DFT results

HfB2 (#191), neutral B vacancy, reference state for the removed atom: pure B / r²SCAN+rVV10 on rescaled r²SCAN geometries (remark: not checked against measurements) / energy of formation: 3.0 eV